Relaxed structures from a DFT study of As on Al's site at the Al core of the 30° Shockley partial in AlAs (F-43m)

They can include metastable forms and reference structures, such as a clean host or a free molecule. Learned potentials proposed many of the starting structures, and made any amorphous part.

The defect in the perfect supercell (Al287As289, charge -2), relaxed in r2SCAN:
576
Lattice="20.8685 -19.675 0 20.8685 19.675 0 0 0 16.0646" pbc="T T T"
As 20.868 -17.215 0
Al 23.185 -16.395 0
As 16.228 -13.936 0
As 23.186 -13.935 0
Al 18.547 -13.117 0
Al 25.506 -13.111 0
As 11.592 -10.655 -0.001
As 18.548 -10.657 0
As 25.509 -10.654 0.001
Al 13.91 -9.837 -0.001
Al 20.868 -9.838 0
As 13.911 -7.377 -0.001
As 20.865 -7.379 0
As 27.82 -7.358 0.032
Al 9.273 -6.555 -0.001
Al 16.23 -6.558 0
Al 23.188 -6.561 0
As 9.275 -4.096 -0.001
As 16.231 -4.099 -0.001
As 23.189 -4.1 0.001
As 30.127 -4.089 0.004
Al 4.633 -3.278 -0.001
Al 11.593 -3.275 -0.001
Al 18.551 -3.28 0
Al 25.515 -3.284 0.001
As 4.637 -0.819 -0.001
As 11.594 -0.818 -0.001
As 18.551 -0.822 -0.001
As 25.508 -0.821 0.001
As 32.441 -0.826 0.032
Al 6.954 0.003 -0.001
Al 13.913 0.004 -0.001
Al 20.871 0 0
Al 27.833 -0.007 0.001
As 6.956 2.46 -0.001
As 20.869 2.459 -0.001
As 27.825 2.459 0
As 34.777 2.455 0
Al 9.276 3.285 -0.001
Al 23.188 3.279 -0.001
Al 30.145 3.28 0
Al 37.093 3.276 -0.001
As 23.187 5.739 -0.001
As 30.141 5.743 -0.001
Al 18.545 6.564 -0.002
Al 25.504 6.56 -0.001
Al 32.46 6.558 -0.001
As 25.505 9.02 -0.002
Al 27.821 9.841 -0.001
As 27.825 12.3 -0.001
Al 20.864 19.672 -0.001
As 14.057 12.194 0.178
Al 19.704 -16.398 2.007
As 19.706 -13.937 2.008
As 26.666 -13.934 2.007
Al 15.069 -13.117 2.008
Al 22.025 -13.117 2.007
As 15.069 -10.656 2.008
As 22.025 -10.658 2.009
As 28.984 -10.654 2.003
Al 10.432 -9.836 2.007
Al 17.389 -9.838 2.008
Al 24.347 -9.836 2.007
Al 31.307 -9.829 2.007
As 10.434 -7.376 2.006
As 17.387 -7.378 2.008
As 24.324 -7.378 2.019
As 31.296 -7.384 2.019
Al 12.751 -6.556 2.007
Al 19.708 -6.56 2.008
Al 26.644 -6.562 2.015
Al 33.611 -6.551 1.965
As 5.797 -4.096 2.007
As 12.753 -4.097 2.007
As 19.709 -4.101 2.007
As 26.657 -4.099 2.017
As 33.625 -4.091 2.019
Al 8.114 -3.276 2.007
Al 15.072 -3.277 2.007
Al 22.031 -3.281 2.008
Al 28.979 -3.276 2.002
Al 35.934 -3.285 2.006
As 1.16 -0.819 2.008
As 8.116 -0.818 2.008
As 15.072 -0.82 2.007
As 22.029 -0.821 2.007
As 28.981 -0.812 2.017
As 35.937 -0.821 2.002
Al 3.476 0.002 2.007
Al 10.434 0.004 2.008
Al 17.392 0 2.006
Al 24.351 -0.002 2.008
Al 31.299 0.021 2.014
Al 38.251 -0.006 2.003
As 3.478 2.461 2.008
As 10.435 2.459 2.008
As 17.391 2.457 2.006
As 24.347 2.459 2.007
As 31.294 2.48 2.018
As 38.256 2.458 2.007
Al 5.797 3.284 2.007
Al 12.755 3.284 2.007
Al 19.709 3.281 2.007
Al 26.667 3.278 2.007
Al 33.618 3.278 2.006
As 12.755 5.736 2.006
As 19.709 5.738 2.006
As 26.664 5.74 2.007
As 33.619 5.741 2.008
Al 15.083 6.543 2.021
Al 8.118 6.567 2.003
Al 22.025 6.561 2.006
Al 28.982 6.561 2.007
As 15.08 8.985 2.021
As 22.027 9.019 2.005
As 28.982 9.022 2.007
Al 17.384 9.842 2.005
Al 24.343 9.84 2.006
As 17.424 12.3 2.021
As 24.348 12.299 2.005
Al 19.727 13.113 2.02
Al 26.663 13.12 2.006
As 19.712 15.576 2.006
Al 22.023 16.395 2.007
As 20.866 -17.217 4.015
Al 23.184 -16.395 4.015
As 16.227 -13.938 4.016
As 23.187 -13.935 4.016
Al 18.546 -13.119 4.016
Al 25.507 -13.111 4.015
As 11.591 -10.655 4.016
As 18.546 -10.659 4.016
As 25.507 -10.654 4.016
Al 13.91 -9.837 4.016
Al 20.866 -9.839 4.016
Al 27.832 -9.829 4.013
As 13.909 -7.377 4.015
As 20.857 -7.38 4.02
As 27.815 -7.372 4.02
Al 9.275 -6.555 4.014
Al 16.227 -6.558 4.015
Al 23.177 -6.559 4.023
Al 30.146 -6.568 4.016
As 9.276 -4.096 4.015
As 16.23 -4.1 4.015
As 23.182 -4.098 4.02
As 30.145 -4.1 4.01
As 37.099 -4.106 4.014
Al 4.636 -3.276 4.016
Al 11.594 -3.276 4.015
Al 18.55 -3.281 4.015
Al 25.506 -3.281 4.02
Al 32.473 -3.279 4.016
As 4.639 -0.817 4.016
As 11.594 -0.819 4.016
As 18.551 -0.823 4.014
As 25.503 -0.818 4.02
As 32.453 -0.813 4.02
As 39.414 -0.823 4.013
Al 6.956 0.005 4.016
Al 13.914 0.003 4.016
Al 20.87 -0.001 4.015
Al 27.826 0.001 4.019
Al 34.775 -0.011 4.012
As 6.958 2.463 4.016
As 13.914 2.458 4.015
As 20.869 2.458 4.014
As 27.821 2.464 4.019
As 34.776 2.456 4.015
Al 9.277 3.288 4.015
Al 16.237 3.271 4.021
Al 23.188 3.28 4.014
Al 30.138 3.289 4.022
Al 37.094 3.274 4.015
As 9.278 5.744 4.014
As 16.241 5.721 4.026
As 23.187 5.739 4.014
As 30.138 5.75 4.02
Al 11.601 6.568 4.014
Al 18.552 6.56 4.017
Al 25.505 6.56 4.014
Al 32.459 6.559 4.016
As 11.6 9.021 4.014
As 18.552 9.016 4.014
As 25.506 9.02 4.014
Al 20.867 9.837 4.016
Al 27.822 9.842 4.014
Al 13.918 9.861 4.01
As 13.888 12.315 4.026
As 20.888 12.295 4.025
As 27.826 12.302 4.013
Al 16.212 13.104 4.01
Al 23.196 13.117 4.02
As 23.189 15.578 4.015
Al 18.544 16.387 4.014
Al 20.862 19.671 4.015
Al 19.704 -16.399 6.024
As 19.707 -13.938 6.024
As 26.667 -13.932 6.024
Al 15.068 -13.119 6.024
Al 22.026 -13.117 6.024
As 15.068 -10.658 6.024
As 22.026 -10.657 6.024
As 28.988 -10.651 6.024
Al 10.432 -9.834 6.024
Al 17.387 -9.839 6.024
Al 24.348 -9.835 6.024
As 10.434 -7.375 6.023
As 17.381 -7.379 6.024
As 24.341 -7.376 6.027
As 31.304 -7.372 6.028
Al 12.752 -6.556 6.024
Al 19.698 -6.56 6.024
Al 26.667 -6.558 6.028
Al 33.634 -6.567 6.045
As 5.8 -4.095 6.023
As 12.753 -4.098 6.024
As 19.705 -4.1 6.025
As 26.666 -4.097 6.026
As 33.616 -4.102 6.028
Al 8.116 -3.274 6.023
Al 15.072 -3.279 6.024
Al 22.026 -3.279 6.026
Al 28.993 -3.286 6.02
Al 35.935 -3.292 6.024
As 1.158 -0.82 6.023
As 8.117 -0.816 6.023
As 15.073 -0.822 6.023
As 22.025 -0.819 6.025
As 28.982 -0.821 6.026
As 35.935 -0.825 6.023
Al 3.475 0.002 6.023
Al 10.436 0.006 6.023
Al 17.395 -0.006 6.025
Al 24.345 0.001 6.024
Al 31.302 -0.002 6.027
Al 38.252 -0.008 6.023
As 17.397 2.447 6.026
As 3.478 2.461 6.023
As 10.436 2.463 6.023
As 24.344 2.462 6.024
As 31.297 2.463 6.027
As 38.255 2.456 6.023
Al 5.797 3.285 6.024
Al 12.757 3.286 6.024
Al 19.712 3.278 6.024
Al 26.663 3.282 6.025
Al 33.618 3.275 6.024
As 12.756 5.74 6.024
As 19.713 5.735 6.024
As 26.663 5.743 6.024
As 33.618 5.738 6.024
Al 8.121 6.568 6.023
Al 15.076 6.564 6.024
Al 22.029 6.558 6.024
Al 28.978 6.569 6.024
As 15.072 9.018 6.019
As 22.032 9.016 6.023
As 28.98 9.028 6.024
Al 10.445 9.846 6.024
Al 17.389 9.839 6.022
Al 24.347 9.839 6.023
As 17.39 12.297 6.019
As 24.359 12.298 6.025
Al 19.705 13.112 6.023
Al 26.671 13.12 6.024
As 19.709 15.574 6.023
Al 22.023 16.393 6.023
As 20.866 -17.217 8.031
Al 23.184 -16.395 8.032
As 16.227 -13.939 8.031
As 23.187 -13.935 8.032
Al 18.546 -13.119 8.031
Al 25.508 -13.112 8.033
As 11.591 -10.654 8.031
As 18.546 -10.659 8.031
As 25.507 -10.654 8.032
Al 13.909 -9.837 8.032
Al 20.866 -9.839 8.031
Al 27.832 -9.83 8.035
As 13.909 -7.377 8.032
As 20.856 -7.379 8.03
As 27.826 -7.372 8.035
Al 9.276 -6.555 8.032
Al 16.227 -6.558 8.033
Al 23.175 -6.559 8.028
Al 30.161 -6.562 8.043
As 9.276 -4.096 8.032
As 16.229 -4.1 8.033
As 23.185 -4.098 8.032
As 30.143 -4.099 8.033
As 37.095 -4.106 8.035
Al 4.637 -3.276 8.03
Al 11.594 -3.276 8.032
Al 18.55 -3.282 8.034
Al 25.509 -3.279 8.032
Al 32.472 -3.295 8.042
As 4.639 -0.817 8.031
As 11.595 -0.818 8.031
As 18.551 -0.825 8.034
As 25.502 -0.818 8.031
As 32.456 -0.823 8.034
As 39.415 -0.824 8.032
Al 6.956 0.006 8.031
Al 13.915 0.002 8.031
Al 20.87 0 8.034
Al 27.825 -0.003 8.032
Al 34.776 -0.01 8.035
As 6.958 2.464 8.031
As 13.915 2.457 8.03
As 20.869 2.458 8.034
As 27.821 2.462 8.031
As 34.776 2.456 8.032
Al 9.278 3.288 8.032
Al 16.236 3.278 8.029
Al 23.188 3.28 8.034
Al 30.137 3.291 8.027
Al 37.094 3.273 8.032
As 9.278 5.744 8.032
As 16.236 5.73 8.027
As 23.188 5.739 8.033
As 30.137 5.751 8.03
Al 11.6 6.572 8.033
Al 18.55 6.56 8.03
Al 25.505 6.561 8.033
Al 32.459 6.559 8.031
As 11.599 9.025 8.035
As 18.553 9.016 8.029
As 25.506 9.02 8.033
Al 13.927 9.846 8.037
Al 20.867 9.838 8.029
Al 27.822 9.843 8.034
As 13.909 12.3 8.05
As 20.878 12.297 8.027
As 27.828 12.302 8.034
Al 16.228 13.101 8.037
Al 23.19 13.117 8.028
As 23.191 15.577 8.03
Al 18.54 16.386 8.032
Al 20.862 19.671 8.032
Al 19.704 -16.399 10.04
As 19.706 -13.938 10.039
As 26.668 -13.933 10.04
Al 15.069 -13.116 10.039
Al 22.025 -13.117 10.04
As 15.069 -10.656 10.039
As 22.024 -10.659 10.039
As 28.989 -10.652 10.042
Al 10.432 -9.836 10.04
Al 17.389 -9.838 10.04
Al 24.346 -9.838 10.041
As 10.434 -7.376 10.041
As 17.387 -7.378 10.041
As 24.324 -7.379 10.033
As 31.332 -7.37 10.034
Al 12.751 -6.556 10.041
Al 19.707 -6.56 10.042
Al 26.643 -6.561 10.031
As 5.797 -4.096 10.04
As 12.752 -4.097 10.04
As 19.708 -4.101 10.041
As 26.662 -4.098 10.038
As 33.623 -4.13 10.033
Al 8.114 -3.276 10.04
Al 15.072 -3.278 10.041
Al 22.03 -3.281 10.041
Al 28.991 -3.284 10.046
As 1.16 -0.82 10.038
As 8.116 -0.817 10.039
As 15.072 -0.82 10.04
As 22.028 -0.821 10.042
As 28.981 -0.817 10.038
As 35.936 -0.826 10.041
Al 3.475 0.002 10.039
Al 10.435 0.005 10.039
Al 17.392 -0.001 10.04
Al 24.35 -0.002 10.043
Al 31.297 0.023 10.031
Al 38.251 -0.009 10.043
As 3.479 2.461 10.039
As 10.436 2.46 10.039
As 17.392 2.455 10.039
As 24.347 2.459 10.042
As 31.294 2.481 10.032
As 38.255 2.456 10.04
Al 5.797 3.285 10.04
Al 12.756 3.284 10.038
Al 19.709 3.282 10.041
Al 26.666 3.279 10.041
Al 33.62 3.279 10.04
As 12.758 5.735 10.036
As 19.709 5.739 10.04
As 26.664 5.741 10.041
As 33.619 5.742 10.039
Al 8.121 6.568 10.043
Al 15.078 6.563 10.034
Al 22.026 6.561 10.04
Al 28.982 6.561 10.042
As 15.075 9.006 10.04
As 22.027 9.019 10.04
As 28.982 9.022 10.041
Al 17.381 9.844 10.033
Al 24.343 9.84 10.04
As 17.402 12.298 10.04
As 24.35 12.299 10.039
Al 19.707 13.111 10.034
Al 26.664 13.12 10.04
As 19.715 15.574 10.036
Al 22.025 16.393 10.037
Al 33.701 -6.614 10.136
Al 35.93 -3.294 10.053
Al 10.445 9.852 10.053
As 20.867 -17.217 12.047
Al 23.184 -16.396 12.047
As 16.229 -13.934 12.047
As 23.185 -13.937 12.047
Al 18.548 -13.117 12.048
Al 25.504 -13.113 12.048
As 11.592 -10.655 12.048
As 18.548 -10.656 12.048
As 25.505 -10.656 12.048
Al 13.91 -9.837 12.048
Al 20.868 -9.838 12.049
As 13.91 -7.377 12.048
As 20.865 -7.378 12.049
As 27.791 -7.372 12.029
Al 9.273 -6.555 12.048
Al 16.229 -6.558 12.049
Al 30.119 -6.57 12.009
As 9.275 -4.096 12.048
As 16.231 -4.099 12.048
As 23.186 -4.1 12.049
As 30.147 -4.101 12.048
As 37.109 -4.132 12.038
Al 4.633 -3.277 12.047
Al 11.593 -3.276 12.048
Al 18.551 -3.28 12.049
Al 32.465 -3.251 12.008
As 4.637 -0.818 12.047
As 11.594 -0.818 12.047
As 18.551 -0.822 12.049
As 25.508 -0.821 12.049
As 32.445 -0.789 12.028
As 39.418 -0.826 12.048
Al 6.955 0.004 12.047
Al 13.913 0.004 12.048
Al 20.871 0 12.049
As 6.957 2.461 12.047
As 13.913 2.459 12.048
As 20.869 2.459 12.049
As 27.824 2.461 12.048
As 34.778 2.46 12.048
Al 9.277 3.288 12.046
Al 16.233 3.281 12.046
Al 23.188 3.28 12.049
Al 37.095 3.278 12.048
As 9.281 5.741 12.048
As 16.233 5.732 12.044
As 23.186 5.739 12.048
As 30.141 5.742 12.049
Al 11.604 6.577 12.042
Al 18.546 6.567 12.046
Al 25.504 6.56 12.049
Al 32.46 6.558 12.049
As 11.628 9.02 12.038
As 18.544 9.021 12.046
As 25.505 9.02 12.048
Al 20.859 9.839 12.046
Al 27.821 9.841 12.048
Al 13.934 9.954 12.02
As 20.875 12.298 12.044
As 27.825 12.301 12.048
Al 16.128 13.058 12.02
Al 23.185 13.117 12.046
As 23.187 15.577 12.047
Al 18.536 16.38 12.041
Al 20.861 19.67 12.046
Al 27.831 -9.831 12.052
Al 23.188 -6.56 12.052
Al 25.511 -3.285 12.05
Al 27.832 -0.002 12.05
Al 34.776 -0.009 12.052
Al 30.144 3.279 12.052
As 13.837 12.35 12.205
As 31.055 -7.485 14.025
As 33.641 -3.826 14.022
Al 35.975 -3.256 14.031
Al 15.074 6.573 14.046
As 15.066 9.016 14.024
Al 10.425 9.799 14.032
As 17.389 12.302 14.024
Al 19.695 13.11 14.046
Al 19.713 -16.387 14.056
As 26.651 -13.951 14.056
As 19.712 -13.929 14.056
Al 15.069 -13.118 14.056
Al 22.03 -13.112 14.056
As 15.069 -10.657 14.056
As 22.029 -10.654 14.056
As 28.967 -10.688 14.058
Al 10.432 -9.836 14.056
Al 17.389 -9.838 14.056
Al 24.351 -9.833 14.058
As 10.433 -7.376 14.056
As 17.387 -7.378 14.056
As 24.349 -7.375 14.058
Al 12.752 -6.556 14.056
Al 19.708 -6.56 14.057
Al 26.681 -6.567 14.072
As 5.797 -4.096 14.055
As 12.752 -4.097 14.056
As 19.709 -4.1 14.057
As 26.666 -4.103 14.055
Al 8.114 -3.276 14.056
Al 15.072 -3.277 14.056
Al 22.031 -3.281 14.058
Al 28.989 -3.282 14.06
As 1.156 -0.823 14.055
As 8.116 -0.817 14.055
As 15.072 -0.82 14.056
As 22.03 -0.821 14.057
As 28.988 -0.819 14.055
As 35.964 -0.793 14.057
Al 3.471 -0.004 14.055
Al 10.434 0.006 14.055
Al 17.392 0.001 14.056
Al 24.352 -0.003 14.057
Al 31.316 -0.012 14.073
Al 38.267 0.019 14.054
As 3.472 2.454 14.055
As 10.435 2.461 14.055
As 17.392 2.457 14.055
As 24.347 2.459 14.057
As 31.301 2.457 14.058
As 38.267 2.478 14.055
Al 5.789 3.273 14.055
Al 12.754 3.289 14.055
Al 19.709 3.283 14.056
Al 26.668 3.278 14.058
Al 33.619 3.275 14.058
As 12.755 5.741 14.053
As 19.707 5.74 14.055
As 26.664 5.74 14.056
As 33.619 5.739 14.056
Al 8.1 6.545 14.055
Al 22.024 6.561 14.056
Al 28.982 6.561 14.057
As 22.026 9.02 14.055
As 28.982 9.022 14.056
Al 17.374 9.849 14.056
Al 24.341 9.839 14.055
As 24.348 12.299 14.055
Al 26.663 13.119 14.055
As 19.707 15.573 14.053
Al 22.018 16.391 14.055
As 33.187 -6.248 14.787
Al 27.831 -9.813 16.06
Al 30.185 -6.548 16.058
As 37.097 -4.104 16.058
Al 32.466 -3.328 16.057
As 39.42 -0.82 16.062
Al 34.758 -0.015 16.06
As 13.913 2.46 16.063
Al 16.232 3.284 16.062
As 9.276 5.737 16.062
As 16.229 5.737 16.06
Al 11.597 6.571 16.062
As 11.598 9.022 16.059
As 18.547 9.02 16.061
Al 13.94 9.8 16.061
Al 20.86 9.841 16.063
As 20.869 12.3 16.059
Al 16.274 13.102 16.061
Al 23.181 13.116 16.061
As 23.187 15.577 16.063
Al 18.538 16.389 16.061
